{"formula": "Sr3SSe2", "sg": "Immm", "xc": "DFT (PBEsol)", "mean atomic volume [Å3/atom]": 28.7}